[B3LYP-D4/C-PCM with no outer waters] [Ru(C7H5O2)(H2O)5]²⁺ dissolved in water, octahedral, doublet, ligand bound by 1 carboxyl O; ligand, in any protonation state: benzoate: highest harmonic wavenumber = 3788 cm-1
[B3LYP-D4/C-PCM with no outer waters] [Ru(C7H3NO4)(H2O)3]⁺(aq), distorted octahedral, doublet, ligand bound by 2 carboxyl O and 1 ring N; ligand, in any protonation state: dipicolinate: highest harmonic wavenumber = 3793 cm-1
[B3LYP-D4/C-PCM with no outer waters] aqueous [Fe(S2O3)(H2O)5]⁺, octahedral, sextet, ligand bound by 1 S; ligand, in any protonation state: thiosulfate: highest harmonic wavenumber = 3814 cm-1
[B3LYP-D4/C-PCM with no outer waters] [Zn(C3H2O4)(OH)(H2O)3]⁻ in aqueous solution, distorted trigonal bipyramidal, singlet, ligand bound by 1 carboxyl O; ligand, in any protonation state: malonate: highest harmonic wavenumber = 3834 cm-1
[B3LYP-D4/C-PCM with no outer waters] [Ba(NH3)(OH)(H2O)6]⁺(aq), distorted square antiprismatic, singlet: highest harmonic wavenumber = 3847 cm-1
[B3LYP-D4/C-PCM with no outer waters] aqueous [GeF4(OH)(H2O)]⁻, octahedral, singlet: highest harmonic wavenumber = 3800 cm-1
[B3LYP-D4/C-PCM with no outer waters] [In(C2H7O7P2)(H2O)4]²⁺ dissolved in water, octahedral, singlet, ligand bound by 2 phosphoryl O, protonated at alcohol O and phosphoryl O ×3; ligand, in any protonation state: 1-hydroxyethane-1,1-diphosphonate: highest harmonic wavenumber = 3789 cm-1
[B3LYP-D4/C-PCM with no outer waters] [ZrCl2(H2O)6]²⁺ dissolved in water, DD-8 geometry, singlet: highest harmonic wavenumber = 3810 cm-1
[B3LYP-D4/C-PCM with no outer waters] [Fe(CH2O2)(OH)(H2O)4]²⁺ dissolved in water, octahedral, sextet, ligand bound by 1 carboxyl O, protonated at carboxyl O; ligand, in any protonation state: formate: highest harmonic wavenumber = 3810 cm-1
[B3LYP-D4/C-PCM with no outer waters] [Cu(C3H3NS)(H2O)5]²⁺ dissolved in water, octahedral, doublet, ligand bound by 1 ring N; ligand, in any protonation state: thiazole: highest harmonic wavenumber = 3840 cm-1
[B3LYP-D4/C-PCM with no outer waters] Co(C6H4O2)2²⁻ ion in water solution, distorted tetrahedral, quartet, ligand bound by 4 phenolic O; ligand, in any protonation state: catecholate: highest harmonic wavenumber = 3182 cm-1
[B3LYP-D4/C-PCM with no outer waters] [Co(C2HO4)(H2O)5]⁺(aq), octahedral, quartet, ligand bound by 1 carboxyl O, protonated at carboxyl O; ligand, in any protonation state: oxalate: highest harmonic wavenumber = 3827 cm-1
[B3LYP-D4/C-PCM with no outer waters] aqueous C6H4NO2⁻, singlet; ligand, in any protonation state: picolinate: highest harmonic wavenumber = 3228 cm-1
[B3LYP-D4/C-PCM with no outer waters] aqueous [TiCl(OH)3(H2O)2], distorted octahedral, singlet: highest harmonic wavenumber = 3826 cm-1